Compound, Symmetry, Case, Functional, Remark, log10 of the vacancy concentration per host atom required to trap 50% of the P at 100 °C, log10 of the vacancy concentration per host atom required to trap 50% of the P at 400 °C, log10 of the vacancy concentration per host atom required to trap 50% of the P at 800 °C
TaC, Fm-3m, V_Ta–P complex, r2SCAN+rVV10 on rescaled r2SCAN geometries, "not checked against measurements; the small cell strains the interstitial, raising its energy", -82.5, -45.8, -28.8
TaN, P-62m, "V_Ta–P complex, most stable of the nonequivalent Ta vacancy sites", RPBE on rescaled r2SCAN geometries, "not checked against measurements; the small cell strains the interstitial, raising its energy; includes the vacancy's move to another kind of site", -41.2, -22.8, -14.3